Within rSCAN, the (0001) surface of α-Ga2O3 in R-3c (4.5 Å film) is found to have an electron affinity of 3.8 eV. When Ga2O3 (β) is measured, the electron affinity is 4 eV (bulk).

Within r²SCAN+rVV10, a nanosheet of BiSbTe3 in No. 160 (1 layer) (remark: doubtful) is found to have an electron affinity of 4.2 eV.

The (010) surface of In3Al2PAs4 in Cm (6.3 Å film) was studied in HSE03, where its electron affinity equals 4.5 eV.

Within optB88-vdW, B2NP(11-20) in No. 160 (8.7 Å film) is found to have an electron affinity of 4.7 eV.

A sheet of NaBiCl4 in C2/m (1 layer) was studied in HSEsol, where its electron affinity equals 4.6 eV.

The (001) surface of AlTaO4 in C2/m (12.3 Å film) was studied in DFT-PBEsol, where its electron affinity equals 3.0 eV.

GeSi2(001) in No. 12 (22.5 Å film, hydrogen-capped) was studied in DFT-PBE, where its electron affinity equals 3.8 eV.

The (010) surface of SnS in Pnma (4.0 Å film) was studied in DFT-PBEsol, where its electron affinity equals 4.0 eV. In the lab, SnS (Pnma) shows an electron affinity of 3.65 eV (single crystal, 300 K, XPS and IPES).